Q: What does PBEsol on HSE06 geometries give for a Fe-on-Zn substitution in wurtzite zinc monoxide (charge +1, spin 5/2, about C3v symmetry, nucleus: Zn with 4 O at 1.95 to 2.04 Å, 3.24 Å from the atom with the most spin, mean of 3 alike)?
A: The ⁶⁷Zn quadrupolar coupling constant CQ is 14.0 MHz and the Voronoi atomic spin population ρ is 0.010 electrons.

Q: What does DD-PBE0 on HSE06 geometries give for Mg on Zn's site next to Zn on Ga's site in InGaZnO4 (P2/m) (Ga and Zn ordered in rows, charge 0, spin 1/2, about C1 symmetry, nucleus: Zn with 4 O at 1.94 to 1.99 Å, part of the defect, 2.54 Å from the atom with the most spin)?
A: The ⁶⁷Zn quadrupolar coupling constant CQ is 6.02 MHz and the Voronoi atomic spin population ρ is 0.007 electrons.